Calculated properties

gaseous C2F5COF, name: pentafluoropropionyl fluoride / ωB97X-D3(BJ) / zero-point energy: 1.067 eV
gaseous Rh(OH)2, name: dihydroxorhodium / r²SCAN-D4//ωB97X-D3(BJ) (remark: the doublet is spin-contaminated, so the true gap may differ much) / electronic energy of the doublet relative to the quartet: 0.16 eV
a-Al<sub>2</sub>O<sub>3</sub> surface, no adsorbates, reaction AlCl3(CO)2* + 3 H* (on O) → Al vacancy holding 3 H + AlCl3(CO)2(g) at a top Al atom (originally bonded to 3 O), 1.11 nm² supercell / RPBE//r²SCAN+rVV10 (remark: not checked against measurements; a state may be metastable; one patch of a glass that a learned potential made) / E<sub>des</sub>(etch product): 0.85 eV
the Σ27 (115)[1-10] symmetric tilt grain boundary in CsCl-type NiAl / RPBE (remark: not checked against measurements) / W<sub>sep</sub>: 3.08 J m⁻²
gaseous Me2S2⁺, doublet, cation of: dimethyl disulfide / ωB97X-D3(BJ) / bond length between C and H: 1.090 Å / bond length between C and S: 1.800 Å / S-S internuclear distance: 1.967 Å
adsorbed O<sub>2</sub> on clean GaAs(110), coverage 0.74 × 10¹⁴ cm⁻², molecular state / r²SCAN+rVV10 (remark: a bond of the surface opens) / net charge of the adsorbed species by Bader partitioning: -1.34 e / shift in the local vacuum level above the surface upon adsorption: 0.03 eV / magnitude of the net Hirshfeld spin moment on the adsorbate: 0.00 μB
a-In–Ga–Zn–O with cation ratio In:Ga:Zn = 5:1:6, O atom (bonded to 1 In and 3 Zn; 3.71 Å from the defect) at interstitial H (charge +1; as a hydroxyl; nearest metals In at 2.5 Å, In at 2.7 Å, In at 2.7 Å, Zn at 2.8 Å and Zn at 3.0 Å) / LAK on r²SCAN geometries (remark: such values missed their lab check; a learned potential made the glass) / ¹⁷O quadrupole coupling constant (C_Q): -1.67 MHz
oxygen adsorption system on fcc iridium (111) with one adsorbed atom per cell, slab supercell with a 102 Å² surface area per side / r2SCAN (remark: not checked against measurements) / k∥-conserving fraction of electron reflection: 0.70 / fraction of electron reflection that is interband: 0.46
amorphous Ga2O3, Ga atom (neighbours O at 1.84, 1.89, 1.90 and 1.90 Å; nearest metal Ga at 3.18 Å; 4.49 Å from the defect) at an O vacancy (charge +1; the missing O was bonded to 4 Ga; nearest metals Ga at 1.8 Å, Ga at 2.2 Å, Ga at 2.2 Å, Ga at 2.3 Å and Ga at 3.4 Å) / HSE06 on r²SCAN geometries (remark: a learned potential made the glass; this form is never the stable one in HSE06) / s-projected atomic spin population (PAW sphere): 0.002 electrons / α minus β p-electron population in the atom's PAW sphere: 0.002 electrons / on-site d spin population (PAW sphere): 0.001 electrons
interstitial H in amorphous InGaZnO4 (cooled at 270 K/ps), 168-atom sample no. 7, Fermi level at the conduction band minimum, against ½H2 / HSE06 (remark: a learned potential made the glass; the activation energy is too high, to judge by measurements) / formation energy of the most stable site plus percolation barrier for migration, charge +1: 0.33 eV
bare Mo(110) as against amorphous Ta<sub>2</sub>O<sub>5</sub> with 4.7 × 10¹⁴ OH/cm², initial uptake of tetrakis(dimethylamido)molybdenum with no inhibitor, 10 Pa precursor partial pressure / transition-state theory on optB88-vdW//r²SCAN+rVV10 (no better than guessing on published processes) (remark: r2SCAN+rVV10 missed its lab check on sticking probabilities; first steps on ideal surfaces, not a film's selectivity; one patch of a glass that a learned potential made; the slab has a lower form; this approach missed its lab check on selectivity; uptake on Mo(110) may be too high) / log10 of the Mo(110)/Ta<sub>2</sub>O<sub>5</sub> uptake rate ratio at 150 °C: 0.0 / log10 of the Mo(110)/Ta<sub>2</sub>O<sub>5</sub> uptake rate ratio at 250 °C: 0.1 / log10 of the Mo(110)/Ta<sub>2</sub>O<sub>5</sub> uptake rate ratio at 350 °C: 0.5
WSi2 (space group I4/mmm) / r²SCAN + defect scattering theory (remark: not checked against measurements; this defect holds the excess only above a site fraction of about 2e-04 at 400 °C; only the initial slope, as a whole at.% may add far less; may not be converged with the cell's size; spin-orbit coupling would change it) / off-stoichiometry residual resistivity coefficient per at.% W excess, for W atoms occupying Si sites at low defect concentration: 60.0 uOhm cm
clean TiN(100) slab, Si atom (bonded to N and 3 C) of intact adsorbed trimethyl(pyrrolidino)silane, adsorbate coverage of 0.86 per nm² / r²SCAN+rVV10 / Si–N bond length: 1.78 Å / minimum Si–C bond length: 1.87 Å / max. Si-C bond distance: 1.88 Å / vertical offset Δz from the highest non-H atom of the pre-adsorption surface: 3.3 Å
gas-phase dissociative ionization e⁻ + GeCl3(OMe) → GeCl2(OMe)⁺ + Cl + 2 e⁻ / r²SCAN-D4//ωB97X-D3(BJ) (remark: not checked against measurements) / 0 K thermochemical limit for the reaction: 11.90 eV
Si<sub>2</sub>N<sub>2</sub>O film on the Si(001) substrate, model's 11 Si atoms bonded to two N and two O in the amorphous Si2N2O in a stack / PBEsol on HSE06 geometries (remark: atoms' shifts narrowly missed their lab check; one small model of the interface; the frozen core made Si's shifts 12% too large in test molecules; includes this model's interface dipole) / mean initial-state Si 2p binding energy shift relative to the average in the Si interior: 1.17 eV / lowest value of the initial-state Si 2p core-level shift (CLS) with the mean line inside the Si taken as zero: 0.63 eV / Si 2p ΔBE_max (initial state, vs. Si-interior mean): 1.41 eV
the reaction SiF3* → SiF2* + F* on Ni/Si-terminated NiSi(010) (axes b < a < c) / optB88-vdW//rev-vdW-DF2 (remark: not checked against measurements) / reaction energy E<sub>rxn</sub>, non-interacting separate adsorbates: -0.27 eV
rutile TiO2 with 1 Al for Ti and 1 F for O in 8 formula units, lowest arrangement found, stress-free, space group Cm, the ideal rutile cell's axes a ≤ b, single domain at 0 K and fixed strain / PBEsol (remark: the same calculation in r2SCAN+rVV10 missed its lab check; the cell is polar, so this may be a frozen ferroelectric's response; undoped rutile TiO2 comes out much too soft) / smallest principal value of the zero-frequency dielectric tensor: 81.2 / intermediate principal static dielectric constant: 83.5 / static dielectric constant κ along the highest-permittivity principal axis: 172
Pd2 Sb1 (space group Cmc2<sub>1</sub>, orthorhombic), r2SCAN-optimized geometry with lattice parameters a < c < b / r²SCAN + Boltzmann transport with a constant mean free path (remark: not checked against measurements) / orbital MR (B ⊥ I, Bλ = 100 T nm, three-axis average): 2.7 % / orbital MR (B ⊥ I, Bλ = 1000 T nm, three-axis average): 89 % / longitudinal orbital MR ratio [ρ(B) − ρ(0)]/ρ(0) at Bℓ = 100 T nm, three-axis mean: 1.1 % / longitudinal orbital MR ratio [ρ(B) − ρ(0)]/ρ(0) at Bℓ = 1000 T nm, three-axis mean: 20 %
the gas-phase dissociative electron attachment e⁻ + RhCp(N2) → Rh(N2) + Cp⁻ / B2GP-PLYP-D3(BJ)//ωB97X-D3(BJ) (remark: not checked against measurements; a ground state's spin is unsure) / 0 K thermochemical limit for the reaction: 1.33 eV
bilayer of α-In2Se3 (fourfold side down) on α-In2Se3 (fourfold side up) with its upper layer shifted 5/12 of the cell's long diagonal from AcBbA AbBcA stacking, at +1% biaxial strain, sites lettered from the bottom, anions in capitals, AcBbA BcCaB is at 1/3 / r²SCAN+rVV10 (remark: not checked against measurements; a layer's own planes slip at some shifts, so it may keep its form only by symmetry) / stacking energy relative to AcBbA BcCaB: 10.94 meV per unit cell / vertical distance between the nearest atomic planes of adjacent layers: 3.172 Å / out-of-plane potential difference (top minus bottom, in vacuum): 3.3 mV
surface reaction AlH<sub>3</sub>* + CuI* ⟶ AlH<sub>3</sub>I* + Cu* on the Al-terminated (001) slab of θ-phase CuAl<sub>2</sub> / optB88-vdW//rev-vdW-DF2 (remark: the same calculation in rev-vdW-DF2 missed its lab check) / activation energy relative to the separately adsorbed reactants: 0.52 eV
a-In–Ga–Zn–O with cation ratio In:Ga:Zn = 1:1:4, Zn atom (with a share of the trapped electrons; neighbours O at 1.97, 2.02 and 2.14 Å; nearest metal Zn at 2.55 Å; 1.67 Å from the defect) at an O vacancy (charge 0; the missing O was bonded to 4 Zn; nearest metals Zn at 1.7 Å, Zn at 1.9 Å, Zn at 1.9 Å, Zn at 3.0 Å and In at 3.4 Å) / HSE06 ΔSCF on r²SCAN geometries (remark: not checked against measurements; a learned potential made the glass) / Zn 2p XPS binding energy shift vs. the mean over Zn atoms in the defect-free film: 0.04 eV
reaction Ru(cyclo[C(CHCH3)CHCHCHCH])(dmpd)* → Ru(dmpd)* + cyclo[C(CHCH3)CHCHCHCH]* on Ru(0001), dmpd: 2,4-dimethylpentadienyl / harmonic transition-state theory on r²SCAN+rVV10//rev-vdW-DF2 (remark: the same calculation in rev-vdW-DF2 missed its lab check on barriers; the barrier may be far too high, as the path may not begin at the reactant's lowest pose) / log10 of the forward rate constant in s⁻¹ at 200 °C: 3.0 / log10 of the forward rate constant in s⁻¹ at 300 °C: 4.7 / log10 of the forward rate constant in s⁻¹ at 400 °C: 6.0 / log10(k<sub>rev</sub>/s⁻¹) at 300 °C, per site at unit coverages: 0.8
free-standing wurtzite (P6_3mc) ZnO(10-10) slab with 6 cation layers, zero adsorbate coverage / r²SCAN+rVV10 (remark: the same calculation in HSE06 missed its lab check; the k-mesh can miss a band edge) / IE from the bulk valence band edge (two-face mean): 6.26 eV